Compound & Space group & Case & Method & Remark & Ionization energy [eV] \\
\hline
Ba4Ga4SnSe12 & P-421c & (110) surface, ending in Se over Ga, Se and Se, from the bulk band edges & HSE06 & - & 6.02 \\
orthorhombic Sr$_{2}$VO$_{4}$(100) & - & O termination above Sr, SrO, SrO, VO, O, O, VO, SrO, SrO, Sr, O, SrO$_{2}$, V, O, O, V and SrO, from the bulk band edges & HSE06 & The ionisation energy lies outside the usual range, so it may be wrong & 2.69 \\
Cu$_{2}$MgGeSe$_{4}$(101) & I$\bar{4}$2m & Cu termination above Se, from the bulk band edges & HSE06 & - & 6.09 \\
Ba$_{4}$MnGa$_{2}$S$_{6}$F$_{4}$(001) & Cmce & half a plane of F termination above Ga, from the bulk band edges & HSE06 & - & 5.84 \\
MgZn7O8 & Cm & (001) surface, ending in MgZnO2 over Zn2O2, from the bulk band edges & r2SCAN & - & 5.62 \\
SiAs4Se8 & F-43m & (100) surface, ending in As2Se4 over Si, from the bulk band edges & r2SCAN+rVV10 & - & 5.31 \\
Sc3WO7 & C2221 & (110) surface, ending in half a plane of O over 2 O, 2 Sc, 2 Sc, 2 O, 2 O and 2 O, from the bulk band edges & HSE06 & - & 5.02 \\
C$_{5}$H$_{10}$N$_{7}$NaO$_{2}$(011) & P$\bar{1}$ & H (out of NaC$_{3}$H$_{2}$N) termination above H (out of CH$_{2}$), H (out of HN), CO (out of CNO), N, H, N (out of CNO), N (out of HN), CH (out of CH$_{2}$), NaC$_{3}$HN (out of NaC$_{3}$H$_{2}$N) and HN, from the bulk band edges & r2SCAN+rVV10 & - & 7.11 \\
Ca$_{10}$(PO$_{4}$)$_{6}$Se(01$\bar{1}$1) & P$\bar{3}$ & half a plane of O termination above half a plane of Ca, half a plane of O and O, from the bulk band edges & HSE06 & - & 5.40 \\
Lu3AlO6 & R-3 & (11-20) surface, ending in half a plane of O over O and 2 Lu, from the bulk band edges & r2SCAN & - & 5.68 \\
Ca$_{2}$Fe$_{7}$O$_{11}$(11$\bar{1}$) & C2/m & CaFeO$_{2}$ termination above O, from the bulk band edges & r2SCAN & - & 3.16 \\
Ba(OH)$_{2}$·H$_{2}$O(010) & Pmc2$_{1}$ & OH termination above 2 H, from the bulk band edges & r2SCAN+rVV10 & - & 5.81 \\
HfTi$_{3}$O$_{8}$(10$\bar{2}$) & P$\bar{1}$ & HfTiO$_{6}$ termination above 2 Ti, from the bulk band edges & r2SCAN & - & 6.91 \\
Na$_{3}$Ca$_{2}$BiO$_{6}$(001) & Fddd & Na termination above CaO$_{2}$, from the bulk band edges & HSE06 & - & 5.39 \\
Ba$_{2}$RuH$_{6}$(111) & Fm$\bar{3}$m & Ba termination above 3 H, from the bulk band edges & HSE06 & - & 3.60 \\
BiSbSe$_{3}$(102) & Pnma & Se termination above Bi, from the bulk band edges & r2SCAN+rVV10 & - & 5.35 \\
tripotassium hydrogen diselenate(001) & C2/c & half a plane of K termination above K and 2 O, from the bulk band edges & r2SCAN & - & 6.22 \\
Ba$_{2}$GeP$_{2}$(010) & P2$_{1}$/c & Ba termination above Ba and 2 P, from the bulk band edges & HSE06 & - & 2.65 \\
Y$_{3}$TaO$_{7}$(110) & Cmcm & half a plane of O termination above 3 O, from the bulk band edges & HSE06 & - & 7.71 \\
La(H$_{2}$PO$_{2}$)$_{3}$·H$_{2}$O(1$\bar{1}$0) & P$\bar{1}$ & H termination above H$_{2}$O, PO, 2 H, O, PO, H, LaP and 2 O, from the bulk band edges & HSE06 & - & 7.84 \\
CuZn(OH)$_{3}$Cl(010) & P2$_{1}$/m & half a plane of H termination above half a plane of O, half a plane of Cu, half a plane of O, half a plane of H and ZnOHCl, from the bulk band edges & HSE06 & - & 7.23 \\
SrMgSi2P4 & I-4 & (110) surface, ending in P over SrSi, from the bulk band edges & r2SCAN & - & 3.95 \\
double perovskite Ba$_{2}$LuSbO$_{6}$(111) & - & half a plane of Lu termination above BaO$_{3}$, from the bulk band edges & HSE06 & - & 3.99 \\
Ba$_{3}$CaRuO$_{6}$(10$\bar{1}$1) & R$\bar{3}$c & Ba termination above O, from the bulk band edges & r2SCAN & - & 2.34 \\
barium hexafluorostannate(01$\bar{1}$2) & R$\bar{3}$ & F termination above F, from the bulk band edges & HSE06 & - & 11.15 \\
Ba$_{4}$InNbO$_{8}$(111) & Cmmm & O termination above 2 Ba, from the bulk band edges & HSE06 & - & 4.62 \\
half-Heusler TbNiSb(111) & F$\bar{4}$3m & Tb termination above Ni, from the bulk band edges & HSE06 & 4f levels left out & 3.17 \\
Be$_{2}$Sn$_{2}$As$_{3}$P(001) & C2 & half a plane of P termination above Be, from the bulk band edges & HSE06 & - & 5.06 \\
BaAuSbTe$_{3}$(001) & P2$_{1}$/m & Te termination above Sb, Te and Ba, from the bulk band edges & HSE06 & - & 5.06 \\
magnesium silicon phosphide(110) & Pna2$_{1}$ & MgP termination above Mg, from the bulk band edges & HSE06 & - & 5.73 \\
Cd2TeSe & P3m1 & (10-10) surface, ending in CdTe over CdSe, from the bulk band edges & r2SCAN+rVV10 & - & 5.57 \\
TlSbTe2 & R-3m & (10-14) surface, ending in Te over TlSb, from the bulk band edges & HSE06 & - & 4.42 \\